Simulation summary

Ca2Zn2Ge [C2/m]; r2SCAN; modulus of rigidity: 32.6 GPa; elastic modulus: 79.8 GPa; Poisson's ratio: 0.23; density ρ: 4.17 g/cc; bulk modulus (K): 48.0 GPa; universal anisotropy index (5G_V/G_R + K_V/K_R − 6): 0.19
BaInGe [P6_3/mmc]; r2SCAN; modulus of rigidity: 27.5 GPa; elastic modulus: 67.1 GPa; Poisson's ratio: 0.22; density ρ: 5.70 g/cc; bulk modulus (K): 38.5 GPa; universal anisotropy index (5G_V/G_R + K_V/K_R − 6): 0.46
Ca3SbP [Cmcm]; r²SCAN+rVV10; modulus of rigidity: 25.3 GPa; elastic modulus: 63.6 GPa; Poisson's ratio: 0.26; density ρ: 3.05 g/cc; bulk modulus (K): 43.7 GPa; universal anisotropy index (5G_V/G_R + K_V/K_R − 6): 0.43
ThCu2P2 [P-3m1]; r2SCAN; modulus of rigidity: 43.0 GPa; elastic modulus: 115 GPa; Poisson's ratio: 0.34; density ρ: 7.74 g/cc; bulk modulus (K): 117 GPa; universal anisotropy index (5G_V/G_R + K_V/K_R − 6): 3.1
Ca2Rh3P3 [Pmmn]; r2SCAN; modulus of rigidity: 69.7 GPa; elastic modulus: 178 GPa; Poisson's ratio: 0.28; density ρ: 5.98 g/cc; bulk modulus (K): 133 GPa; universal anisotropy index (5G_V/G_R + K_V/K_R − 6): 0.17
C12H8Ag3N3O7 [P-1]; r²SCAN+rVV10; modulus of rigidity: 10.4 GPa; elastic modulus: 27.6 GPa; Poisson's ratio: 0.33; density ρ: 2.92 g/cc; bulk modulus (K): 18.4 GPa; universal anisotropy index (5G_V/G_R + K_V/K_R − 6): 9.1
NaSbF6 [Fm-3m]; r2SCAN; modulus of rigidity: 10.7 GPa; elastic modulus: 28.1 GPa; Poisson's ratio: 0.32; density ρ: 2.99 g/cc; bulk modulus (K): 25.5 GPa; universal anisotropy index (5G_V/G_R + K_V/K_R − 6): 6.1
C14 FeBe2; r2SCAN; modulus of rigidity: 157 GPa; elastic modulus: 351 GPa; Poisson's ratio: 0.12; density ρ: 4.74 g/cc; bulk modulus (K): 154 GPa; universal anisotropy index (5G_V/G_R + K_V/K_R − 6): 0.01; vs measured: density 4.632 g/cm³ (X-ray density)